First-principles data

| Formula | Space group | System | Theory | Remark | Result |
|---|---|---|---|---|---|
| HfZrO4 | Pc | La on Hf's site next to W on Hf's site, polar orthorhombic phase, Hf and Zr in alternate (001) planes, charge -2, spin 3/2, about C1 symmetry, nucleus: La with 8 O at 2.23 to 3.00 Å, part of the defect, 3.44 Å from the atom with the most spin | DD-PBE0 on HSE06 geometries | hardly checked against measurements for such a metal; the isotropic part lacks core polarization | isotropic ¹³⁹La hyperfine coupling a -0.88 MHz; axial ¹³⁹La hyperfine coupling b (A∥ = a + 2b) -0.18 MHz |
| Ge(110) surface with each topmost Ge atom bonded to one H atom | - | etch step (*Ge)(*GeH)Ge(OH)2 + H2O(g) + NH3(g) → (*Ge)Ge(OH)3 + *GeH2 + NH3(g) (H2O breaking the Ge-Ge chain bond, with NH3 as the proton's relay; once the site has reacted with 1 H2O), 1.36 nm² surface cell | RPBE//r2SCAN+rVV10 | r2SCAN+rVV10 missed its lab check on barriers | activation barrier (from the adsorbed state) 1.94 eV; transition-state energy (relative to the separated reactants) 1.57 eV; reverse barrier (from the adsorbed products) 0.40 eV |
| cubic Y2O3 | Ia-3 | S migration by the vacancy mechanism, path: the lowest for long-range travel, on O's site, paired with a vacancy of O, charge +2 | DFT-PBEsol | a rival form or path lies close; not checked against measurements | migration volume (positive if pressure raises the barrier) 3.5 Å³; slope of the migration barrier with tensile biaxial strain in the (001) plane (minimum over orientations) -102 meV/%; slope of the migration barrier with tensile biaxial strain in the (001) plane (maximum over orientations) 52 meV/%; slope of the migration barrier with tensile strain under uniaxial stress along [110] (minimum over orientations) -103 meV/%; slope of the migration barrier with tensile strain under uniaxial stress along [110] (maximum over orientations) 95 meV/% |
| initially unpassivated cubic TaN(100) with hydrogen adsorbed to an areal density of 5.2 atoms/nm² | - | reaction H(g) → H(surface), 0.77 nm² surface cell | rev-vdW-DF2//r2SCAN+rVV10 | not checked against measurements; r2SCAN+rVV10's magnetism here may be an artefact; the slab may be too thin; the starting surface has a lower form | mean reaction energy (from zero up to this coverage) -2.71 eV |
| β-gallium oxide | C2/m, No. 12 | complex formed by a tin dopant on a gallium site and an iron dopant on a gallium site, lowest formation energy configuration for each q | DFT-HSE06 | the supercell may bias an open shell's anisotropy; not checked against measurements | change in formation energy at a hydrostatic volume change of -1.5% (charge 0) 183 meV; change in formation energy at a hydrostatic volume change of +1.5% (charge 0) -180 meV; change in formation energy at -2% biaxial strain in the (001) plane (charge 0) 358 meV; change in formation energy at +2% biaxial strain in the (001) plane (charge 0) -386 meV; change in formation energy at -1% strain under uniaxial stress along [100] (charge 0) 31 meV; change in formation energy at +1% strain under uniaxial stress along [100] (charge 0) -32 meV |
| the reaction Si2H6* → 2 SiH3* on Ni/Si-terminated NiSi(111) precovered with 1.9 (EtCp) per nm² | - | 1.54 nm² cell | r2SCAN+rVV10//rev-vdW-DF2 | the same calculation in rev-vdW-DF2 missed its lab check on clean surfaces' barriers; the barrier may be far too high, as the top wasn't joined to the reactant; any barrier to entering the layer is left out; no saddle, as the path falls straight to the products | energy of the proposed path's top relative to the gas-phase reactant -0.20 eV |
| H/Si(110) (H-capped everywhere but the reacting site) | - | band of the bend of SiH bonded to three Si (the lower in wavenumber of 2 such; 2 modes per cell) at the reacting site after the step Ge2H6(g) → GeH3* + GeH3* (at two bonded surface atoms (bare Si and bare Ge)), cell area 1.3 nm² | r2SCAN+rVV10 | the product may have lower forms | harmonic wavenumber of the band's lowest mode 607 cm-1; harmonic wavenumber of the band's highest mode 613 cm-1 |
| HF-induced Si-Cl cleavage in Si(SiH3)3-Cl (halogen-etched Si cluster model, aqueous) | - | 1 further explicit water, etchant at 1 mol/L, associative path | DLPNO-CCSD(T)/CBS//B3LYP-D4 plus ωB97M-V/SMD solvation | this method missed its lab check; the change with temperature is unreliable | log10 of the Eyring rate per bond in s⁻¹ (80 °C, 1 mol/L of etchant) 3.1 |